Simulation summary

r2SCAN meta-GGA predicts that Ru<sub>6</sub>GaAl<sub>5</sub> [Immm, No. 71] has a reflectance (λ = 450 nm) of 35 %, a reflectance (λ = 550 nm) of 22 %, a reflectance (λ = 633 nm) of 63 % and a reflectance (λ = 650 nm) of 72 %.

r2SCAN meta-GGA gives ZrGa<sub>2</sub> [Cmmm, No. 65] a free-carrier plasma frequency of 4.16 eV, a Fermi velocity v<sub>F</sub> (rms) of 6.25 ×10⁵ m/s, a product of resistivity and mean free path of 18.6 ×10⁻¹⁶ Ω m², a minimum plasma frequency of 3.45 eV, a highest plasma frequency ω<sub>p</sub> in any direction of 4.53 eV and a product of bulk resistivity and mean free path (ρ<sub>0λ</sub>) along the optimal axis of 14.5 ×10⁻¹⁶ Ω m².